DFT results

amorphous InGaZnO_x (In/Ga/Zn molar ratio 10/1/1), In atom (bonded to 5 O; 3.36 Å from the defect) at interstitial H (charge +1; as a hydroxyl; nearest metals Zn at 2.5 Å, In at 2.7 Å, In at 2.8 Å, In at 2.8 Å and In at 3.4 Å) | HSE06 on r2SCAN geometries (remark: such values missed their lab check, which had only other elements; a learned potential made the glass) | QCC C_Q for In-115: 257 MHz
indium gallium oxide (amorphous, 2 In per 1 Ga), In atom (with a share of the trapped electrons; neighbours O at 2.20, 2.20, 2.26, 2.27 and 2.42 Å; nearest metal In at 2.84 Å; 3.72 Å from the defect) at interstitial H (charge -1; as a hydroxyl; nearest metals In at 2.5 Å, In at 2.6 Å, In at 2.7 Å, Ga at 2.8 Å and Ga at 3.1 Å) | HSE06 on r2SCAN geometries (remark: such values missed their lab check, which had only other elements; a learned potential made the glass; metals trap two of the electrons, and in HSE06 such forms are almost never as stable as charge +1; includes a lasting rearrangement of the glass; the sign means little, as η is near 1) | QCC C_Q for In-115: -226 MHz | ηQ: 0.91